Computed values

compound	space group	case	functional	remark	result
Ga2Al3As3Sb2	I-4m2	-	HSE06 hybrid DFT	-	lattice constant a 4.158 Å; lattice constant c 29.38 Å; density 4.503 g/cm³; mean distance to the nearest neighbour 2.532 Å; shortest distance between two atoms 2.490 Å
ZnGa2SnN4	Pmm2	Pb substituting for Sn, 1 in 4	HSE06 hybrid DFT	doubtful	computed widest gap near the Fermi level 0.857 eV
trigonal cesium hexachloroplumbate(IV) (Cs₂PbCl₆)	P3̄m1, trigonal	(101̄0) surface, 12.6 Å thick	DFT-LDA	-	electron affinity 4.94 eV
tetragonal Ti₃CrPt₁₂	P4/mmm, tetragonal	neutral Ti vacancy defect (site 1 of 2), periodic cell with 32 atoms	PBEsol+DMFT	-	largest lasting moment of a d shell in the paramagnet 4.072 μB; largest instantaneous moment of a d shell 4.200 μB